## amorphous InZnO_x (In/Zn = 1/3), Zn atom (bonded to 3 O; 3.98 Å from the defect) at interstitial H (charge -1; as a hydroxyl; nearest metals Zn at 2.3 Å, Zn at 2.5 Å, Zn at 2.7 Å, In at 2.7 Å and In at 2.7 Å)
DFT (r2SCAN) results
remark: such values missed their lab check; a learned potential made the glass; it may ionize in a larger cell; metals trap two of the electrons, and in HSE06 such forms are almost never as stable as charge +1
⁶⁷Zn NQCC (C_Q): 54.8 MHz
electric-field-gradient (EFG) asymmetry η: 0.23

## amorphous In-Ga oxide (In:Ga = 1:2), O atom (bonded to 3 Ga; 2.62 Å from the defect) at interstitial H (charge -1; as a hydroxyl; nearest metals Ga at 2.4 Å, Ga at 2.6 Å, In at 2.6 Å, Ga at 2.7 Å and In at 3.0 Å)
DFT (r2SCAN) results
remark: such values missed their lab check; a learned potential made the glass; metals trap two of the electrons, and in HSE06 such forms are almost never as stable as charge +1
oxygen-17 quadrupolar coupling C_Q: 6.42 MHz
electric-field-gradient (EFG) asymmetry η: 0.37

## H_i near the a-HfO2/a-In2O3 interface, on the a-In2O3 side, 0.9 Å from interface 1, bonds: 1 O at charge +1, 1 In at charge -1
hybrid DFT (HSE06) results
remark: one site in one model; its depth differs with its charge
net spin moment, q = -1: 0.00 Bohr magnetons
H–In bond length, the shortest bond of the H atom, in charge state -1: 1.869 Å
intrinsic atomic orbital (IAO) partial charge of H in charge state -1: -0.22 e

## adsorbate-free Ir(111) surface, ordered monolayer of the phosphonic acid C8H19O3P (R-PO(OH)2 → RPO3* + H2, R = octyl), 1-molecule cell, 5.24 molecules/nm²
optB88-vdW on rev-vdW-DF2 geometries results
remark: not checked against measurements; a thicker slab probably binds a little more strongly
average reaction energy per adsorbate (uncoated surface and gas as reference, negative = favourable): -1.80 eV

## GaN (P6_3mc, hexagonal), In substituting for Ga at an a-type threading edge dislocation (TED), Burgers vector 1/3⟨11-20⟩, line along [0001], glide plane (1-100), core structure: 8 ring, one defect per 10.4 Å of line
DFT (r2SCAN) results
remark: this method missed its lab check in Si; the clean core has a lower form, which was corrected for
defect–dislocation binding energy for q = 0, positive for attraction: 1.37 eV

## organosilicate glass (SiCOH) in porous form (methyl:Si = 2:3, cell formula Si27C18O45H54), one NO molecule, at the migration bottleneck of one glass model, centred 2.6 Å from the nearest atom before gas insertion, tightest contact 2.72 Å from guest N to host H
r2SCAN+rVV10 results
remark: the glass is a bond-switching model; the search can miss sites where the gas takes an electron or reacts; the top is approximate, as no saddle converged
hop length: 6.2 Å
largest net atomic displacement in the glass network on barrier crossing: 0.2 Å
saddle-point energy of that single hop relative to its higher-energy endpoint (lower-precision settings): 0.07 eV
single-hop migration barrier from the deeper site (coarser settings): 0.12 eV

## SiH3SiHSiH3 adsorbed on Si-terminated TaSi2(10-12) precovered with 6.5 I per nm², 1.53 nm² cell
rev-vdW-DF2 results
remark: the surface itself rearranges; the layer rearranges into a higher form than its reference, and a lower one may exist; an adsorbate has partly split; the search may have missed a lower arrangement of the layer
q_ads (Bader): -0.16 e
change in work function due to adsorption: -0.07 eV
highest harmonic wavenumber of the adsorbate: 2183 cm⁻¹

## gas-phase abstraction Mo((CH3)3CN)2(N(CH3)2)2 + CH3 → Mo((CH3)3CN)2(CH3NCH2)(N(CH3)2) + CH4
PBE0-D3(BJ)//ωB97X-D3(BJ) results
remark: the same calculation in ωB97M-V missed its lab check on activation energies
activation enthalpy at 298 K relative to the separated reactants on the doublet surface: 13.8 kJ mol⁻¹

## α-cristobalite SiO2(101) with 4.9 single silanols per nm², band of the O-H stretch of OH bonded to Si (one mode per cell) at the reacting site before the step O-SiMe3* + ZrCl4 → O-ZrCl3* + SiMe3Cl (earlier: SiMe3(NMe2) binds at O-H and loses NMe2 as HNMe2), 1.6 nm² cell
DFT-PBEsol results
remark: not checked against measurements; rough, from few k-points
total in-plane IR intensity per cell (both components added): 250 km/mol

## otherwise unpassivated Ge(001)-(2×1), reaction BCl2* → BCl* + Cl* (decomposition of an adsorbed fragment; the group's Cl moves to a surface Ge atom that is three or more bonds from its site, and its B atom bonds to a surface Ge atom that is bonded to its site) at neighbouring atoms of two dimers in one row (Ge-BCl2 and Ge-Cl), in-plane supercell area 2.56 nm²
transition-state theory on RPBE//r2SCAN+rVV10 results
remark: r2SCAN+rVV10 missed its lab check on barriers
log10 k (k in s⁻¹) at 300 °C: 3.0
log10 k (k in s⁻¹) at 400 °C: 4.4
log10 k (k in s⁻¹) at 500 °C: 5.4

## MoP (P-6m2), interstitial B, most stable site, B next to 3 P and 6 Mo
DFT (r2SCAN) results
shortest boron-phosphorus distance: 1.99 Å
shortest boron-molybdenum distance: 2.43 Å
separation of the boron atom from the closest ideal B-neighboring phosphorus lattice site: 1.87 Å

## HfO2 on Si(001) with a nitrided SiO2 interfacial layer, O atom (bonded to 2 Si at 1.64 to 1.66 Å with an angle of 139°; 2.0 Å from the defect's centre; 0.1 Å into the Si from the Si/SiO2 interface at the channel's lower face) at a Si dangling bond (backed by two Si and one O) with added F (charge 0; 0.2 Å into the amorphous SiO2 from the Si/SiO2 interface at the channel's lower face) in a stack
PBEsol ΔSCF on HSE06 geometries results
remark: atoms' shifts narrowly missed their lab check; one small model of the interface; includes this model's interface dipole
O 1s core-level shift (CLS) referenced to the mean binding energy within the a-SiO2 on the channel's upper side in the absence of the defect: -0.71 eV
initial-state part of the O 1s shift relative to the mean line inside the amorphous SiO2 on the channel's upper face without the defect: 0.22 eV
final-state part of the O 1s CLS referenced to the defect-free amorphous SiO2 mean line on the channel's upper face: -0.93 eV

## Cl interstitial in an amorphous Ga-Zn mixed oxide (Ga:Zn = 1:2 by moles of metal), at a site where it relaxes in charge state -1 to a chloride ion with Cl–Zn bond lengths of 2.35, 2.42 and 2.55 Å, Fermi level at the CBM, relative to ½Cl2
HISS results
remark: a learned potential made the glass; not checked against measurements; one site in one model
ΔE_f (charge -1): -2.22 eV

## gas-phase ligand exchange Ti(N(CH3)2)3Cp + AlCl3 → Ti(N(CH3)2)3Cl + AlCpCl2
ωB97X-D3(BJ) results
newly formed Ti–Cl bond distance in product 1: 2.28 Å
MBO of the newly formed Ti–Cl bond in product 1: 0.99
q_Hirshfeld(Ti) in product 1: 0.45 e
length of the newly formed Al–C bond in the second product: 2.19 Å
BO_Mayer(Al–C) of the new bond in product 2: 2.18
net charge on Al in the second product from Hirshfeld population analysis: 0.46 e

## polar orthorhombic HfO2 (Pca2_1, orthorhombic), vacancy–C defect pair (V_O–C_O), charge +3, spin 1/2, on the O site with 3 Hf at a mean 2.10 Å and the O site with 4 Hf at a mean 2.18 Å, about C1 symmetry, nucleus: O with 4 Hf at 2.12 to 2.32 Å, 2.77 Å from the atom with the most spin
r2SCAN on HSE06 geometries results
remark: the electron may be partly the host's own; in a test radical the isotropic part was over 25% off the all-electron value
¹⁷O Fermi contact term: -17.0 MHz
electron–nuclear dipolar coupling constant T for ¹⁷O (A∥ = A_iso + 2T): -5.20 MHz

## an O vacancy near the interface of amorphous Al2O3 on amorphous SiO2, 5.2 Å into the amorphous Al2O3 from interface 1, total charge +2, reaction: H in the O vacancy + H on a nearby anion → the vacancy + H2
DFT (r2SCAN) results
remark: one path at one site in one model; an end point may not be fully relaxed; may include a change elsewhere in the stack; only H's modes are counted, with one too many at the saddle; not checked against measurements
ΔZPE of the forward barrier for H: -0.054 eV
change in forward barrier height due to zero-point energy, deuterated: -0.038 eV
zero-point energy correction to the reverse barrier for hydrogen: 0.009 eV
zero-point energy correction to the reverse barrier for deuterium: 0.006 eV
ZPE correction to ΔE_rxn with ordinary hydrogen (protium): -0.063 eV
zero-point energy correction to the reaction energy, with deuterium: -0.044 eV

## corundum (Al2O3), La-on-Al substitution, total magnetization (μB): 1 for q = +1, 0 for q = 0
DD-r2SCAN results
trap level E_t − E_v (+1/0): 1.74 eV
donor ionization energy (+1/0): 8.40 eV

## V_O–S complex near the a-SiO2/a-InGaZnO4 interface, 6.4 Å into the a-InGaZnO4 from interface 1
hybrid DFT (HSE06) results
remark: one site in one model; the passivant doesn't stay bonded at the defect
net spin moment, q = +6: 0.00 Bohr magnetons
S–O bond length, the shortest bond of the S atom, in charge state +6: 1.525 Å
intrinsic atomic orbital (IAO) partial charge of S in charge state +6: 1.74 e

## CH2C(CH2)N on Ni/Si-terminated NiSi(111) at an initial Ni adatom coverage of 2.6 × 10¹⁴ cm⁻², slab cell with a surface area of 1.16 nm²
RPBE//rev-vdW-DF2 results
remark: the same calculation in rev-vdW-DF2 missed its lab check on clean surfaces; the surface itself rearranges
change in adsorption energy relative to the clean surface (positive = weaker binding): 0.83 eV

## zinc-blende GaAs, interstitial Si, uncharged defects, concentration 1×10^20 cm^-3
r2SCAN + T-matrix and Boltzmann transport results
remark: this method missed its lab check; its structure depends on the supercell's size
lattice thermal conductivity suppression (1 − κ_L/κ_L,0) at room temperature: 64 %
Δ(1/κ) at room temperature: 43 m K/kW

## Au (Fm-3m, cubic), tensile loading in the [111] direction, uniaxial stress state
RPBE results
remark: past the first instability in r2SCAN
σ_true (tension, ε = 5%): 2.91 GPa

## SiH2CH3(ads) on TiSi2(111) (C54 phase, Si-terminated, precovered with N(CH3)2 at 3.7 × 10¹⁴ cm⁻²), slab cell with a surface area of 1.36 nm²
optB88-vdW//rev-vdW-DF2 results
remark: the same calculation in rev-vdW-DF2 missed its lab check on clean surfaces
formation energy (gas-phase references: CH4, SiH4, H2): 0.19 eV
change in adsorption energy relative to the clean surface (positive = weaker binding): 0.43 eV

## BN (F-43m), recoiling B atom, bonded to 4 N, 184-atom cell at 0 K, kicked along [-1 1 0.2], 43° from pointing at a bonded neighbour, on a line that passes 0.3 Å from the B atom 2.5 Å ahead
r2SCAN molecular dynamics results
highest kinetic energy reached by any atom except the primary knock-on atom after a recoil of 74 eV: 20.5 eV
highest kinetic energy reached by any atom except the primary knock-on atom after a recoil of 88.7 eV: 26.4 eV
highest kinetic energy reached by any atom except the primary knock-on atom after a recoil of 106 eV: 32.9 eV
highest kinetic energy reached by any atom except the primary knock-on atom after a recoil of 117 eV: 36.7 eV
highest kinetic energy reached by any atom except the primary knock-on atom after a recoil of 128 eV: 42.0 eV

## amorphous InZnO_x (In/Zn = 2/1), 24 Zn atoms, pristine, quenched model 7
DFT (r2SCAN) results
remark: not checked against measurements; a learned potential made the glass
initial-state Zn 1s XPS shift (std. dev. over atoms): 0.14 eV
lowest Zn 1s binding energy relative to the mean over Zn atoms (initial state): -0.26 eV
highest initial-state Zn 1s binding energy minus the mean for the same atoms: 0.26 eV

## a 5-atom Mn cluster on bare ZrN(100), lowest form found, unreacted with the surface
r2SCAN+rVV10 results
remark: this method missed its lab check
−E_form per atom of the adsorbed cluster, relative to isolated adatoms (positive = stable): 0.67 eV
adatom detachment energy (one atom, final state an isolated adatom): 1.00 eV
E_b = (E_slab + n E_atom − E_cluster/slab)/n: 2.79 eV
fragmentation energy into adsorbed clusters of 3 and 2 atoms: 1.68 eV

## otherwise H-passivated Si(110) surface, reaction SnCl4(g) → SnCl3* + Cl* (dissociative adsorption) at two top atoms that face each other across a trough (bare Si and bare Si), in-plane supercell area 1.25 nm²
r2SCAN+rVV10 results
remark: not checked against measurements
reaction energy ΔE, separated reactants → product: -3.12 eV

## bare rutile GeO2(110), ordered monolayer of the sulfonic acid C10H5F17O3S (R-SO3H → RSO3* + H*, R = 1H,1H,2H,2H-perfluorodecyl, H* on a surface anion), 2-molecule cell, 3.74 molecules/nm²
rev-vdW-DF2 results
remark: not checked against measurements; sensitive to the slab's thickness
average reaction energy per adsorbate (uncoated surface and gas as reference, negative = favourable): -2.56 eV
monolayer formation energy per unit area from the uncoated surface and the gas (negative if favourable): -9.6 eV/nm²

## extra Rh atom in OSG (SiCOH) with a CH3:Si ratio of 1:3, q = +1, mean over supercells
DD-PBE0 on r2SCAN geometries results
remark: not checked against measurements; the glass is a bond-switching model
migration barrier over 10 Å from the lowest-energy site: 0.67 eV

## InAs(110) surface without adsorbates, reaction ZnEt2 → ZnEt* + Et* (dissociative adsorption), in-plane supercell area 1.57 nm²
r2SCAN+rVV10 results
remark: this method missed its lab check on barriers
surface reaction barrier from the adsorbed reactant, E_act: 0.32 eV
transition-state energy relative to the separated reactants: -0.69 eV
barrier for the reverse reaction: 0.52 eV
max(E_j − E_i) over all states i and later states j of the reaction path: 0.32 eV

## amorphous In-Ga-Zn oxide (In:Ga:Zn = 1:3:6), O atom (bonded to 1 Ga and 3 Zn; 3.20 Å from the defect) at an O vacancy with one H 3.6 Å away (charge -1; as H on metal; the missing O was bonded to 4 Zn; the metals nearest to the vacant site are Zn at 1.6 Å, In at 1.6 Å, Zn at 1.9 Å, Zn at 3.3 Å and Zn at 3.5 Å)
HSE06 on r2SCAN geometries results
remark: such values missed their lab check; a learned potential made the glass; metals trap two of the electrons, and in HSE06 such forms are almost never as stable as charge +1
oxygen-17 quadrupolar coupling C_Q: 3.41 MHz

## solid Ce(C13H32N3Si2)2(C6H16NSi) (C13H32N3Si2 has SMILES CC(C)N=C([N-]C(C)C)N([Si](C)(C)C)[Si](C)(C)C, C6H16NSi has SMILES CC(C)[N-][Si](C)(C)C), molecular crystal, space group P21/c, 4 formula units per primitive cell
r2SCAN+rVV10//rev-vdW-DF2 results
remark: the same calculation in rev-vdW-DF2 missed its lab check on differences between like compounds
static sublimation energy without vibrational contributions: 179.0 kJ mol⁻¹
sublimation enthalpy at 298 K, estimated as the static lattice energy magnitude minus 2RT: 174.0 kJ mol⁻¹

## interstitially incorporated Ag in amorphous AlN, charge state -1, E_F at midgap, averaged over the lowest-energy site of each cell
DD-PBE0 on r2SCAN geometries results
remark: not checked against measurements; a learned potential made the glass
solution energy referenced to the isolated Ag atom: 0.72 eV